Simulation summary

With DFT (r2SCAN), we obtain for orthorhombic CaPtGa$_{2}$ in #63 a volume of 19.0 Å³ per atom.
With DFT (r2SCAN), we obtain for orthorhombic ScCu$_{2}$Zn$_{5}$ in #71 an absorption of a small sphere in water (400 to 700 nm) of 15 μm²/μm³ and an absorption of a small sphere in water (700 to 1350 nm) of 4.2 μm²/μm³.
With r2SCAN+rVV10, we obtain for triclinic AgNbS$_{3}$ in #2 an elastic constant (C44) of 17.0 GPa, an elastic constant (C55) of 17.6 GPa, an elastic constant (C66) of 5.8 GPa, an elastic constant (C14) of 8.0 GPa, an elastic constant (C15) of 0.7 GPa and an elastic constant (C16) of -1.0 GPa.
Calculations on monoclinic Mg$_{5}$Ga$_{4}$ in #12 with DFT (r2SCAN) yield a bulk modulus of 53 GPa.
Calculations on NaLiHg2Cl6 in R-3 with r2SCAN+rVV10 yield a nearest neighbours (Hg–Cl) of 2.45 Å, a nearest neighbours (Li–Cl) of 2.53 Å and a nearest neighbours (Na–Cl) of 2.71 Å.
With DFT (r2SCAN), we obtain for LaAu2Ga in P63/mmc a colour CIELAB (L*) of 74, a colour CIELAB (a*) of 2, a colour CIELAB (b*) of 5 and a colour CIELAB (C*) of 6.
Calculations on monoclinic Y$_{3}$Rh$_{4}$Ga$_{2}$ in #12 with DFT (r2SCAN) yield an interband ε2 (0.5 eV) of 62, an interband ε2 (0.75 eV) of 37, an interband ε2 (1 eV) of 28, an interband ε2 (1.25 eV) of 26, an interband ε2 (1.5 eV) of 23 and an interband ε2 (2 eV) of 17.
With r2SCAN+rVV10, we obtain for orthorhombic Sc$_{2}$TeSe$_{2}$ in #71 an elastic constant (C44) of 19.6 GPa, an elastic constant (C55) of 40.4 GPa and an elastic constant (C66) of 31.7 GPa.
With DFT (r2SCAN), we obtain for tetragonal ScRhCu$_{2}$ in #139 a wavelength (dip in reflectance) of 660 nm and a reflectance (dip in reflectance) of 47 %.
Calculations on rhombohedral Sc$_{3}$Zr$_{2}$N$_{4}$ in #166 with DFT (r2SCAN) yield a mean Bader basin volume (Sc) of 11.8 Å³, a mean Bader basin volume (Zr) of 11.5 Å³ and a mean Bader basin volume (N) of 13.6 Å³.
With r2SCAN+rVV10, we obtain for hexagonal ordered Ba$_{0.5}$Sr$_{0.5}$As in #189 a gap slope with pressure of 8.7 meV/GPa, a theoretical gap slope with log volume of -0.36 eV, a theoretical least direct gap slope with log volume of 0.47 eV and a hydrostatic bulk modulus of 41.3 GPa.
Calculations on CaAuScSe3 in P21/m with DFT (r2SCAN) yield an elastic constant (C44) of 27.6 GPa, an elastic constant (C55) of 18.0 GPa, an elastic constant (C66) of 38.4 GPa, an elastic constant (C15) of -2.8 GPa, an elastic constant (C25) of 6.0 GPa and an elastic constant (C35) of 7.6 GPa.